* a-InGaZnO<sub>4</sub> (cooling rate 3 K/ps), O atom (bonded to 2 Ga and 1 Zn; 3.31 Å from the defect) at an O vacancy (charge 0; the missing O was bonded to 1 In, 1 Ga and 2 Zn; nearest metals Ga at 1.7 Å, Zn at 1.7 Å, In at 2.6 Å, Zn at 2.8 Å and Ga at 3.7 Å): r²SCAN (remark: such values missed their lab check; a learned potential made the glass) ¹⁷O quadrupole coupling C_Q (eQV_zz/h) 6.10 MHz, quadrupolar asymmetry parameter η<sub>Q</sub> 0.42